PET-OMAD-S (machine-learned potential) run on Be3N2 (space group P63/mmc), +1.2% biaxial strain in the (0001) plane (remark: without LO-TO splitting) finished: highest Γ-point phonon frequency = 1099 cm-1
PET-OMat-S (machine-learned potential) run on tetragonal CaAu2Ge2 (space group I4/mmm) finished: ΔEf = -0.45 eV atom⁻¹